Calculated properties

[r2SCAN+SOC] MoTi3C4 in I4/mmm: electronic density of states near the Fermi level (within about 0.2 eV) = 0.289 states/eV per atom
[HISS] CaYIr2Ga in Imm2, +4.5% shear strain between [001] and [100]: electronic density of states near the Fermi level (within about 0.2 eV) = 0.389 states/eV per atom, total energy per atom referenced to zero strain = 5.927 meV per atom, shear stress τ = 2.095 GPa